Computed values

1. SnS2O6F2 (P21/c): r2SCAN+rVV10 S–O nearest-neighbor distance 1.43 Å, S–F nearest-neighbor distance 1.57 Å, Sn–O nearest-neighbor distance 2.31 Å
2. HgRbCsBr4 (P2_1/m): r2SCAN+rVV10 Hg–Br nearest-neighbor distance 2.58 Å, Rb–Br nearest-neighbor distance 3.48 Å, Cs–Br nearest-neighbor distance 3.55 Å
3. Mn(SO2)2(AsF6)2 (Fdd2): r2SCAN+U S–O nearest-neighbor distance 1.43 Å, As–F nearest-neighbor distance 1.71 Å, Mn–F nearest-neighbor distance 2.13 Å
4. Al3Fe2Si (Fd-3m): r²SCAN Fe–Si nearest-neighbor distance 2.36 Å, Fe–Al nearest-neighbor distance 2.47 Å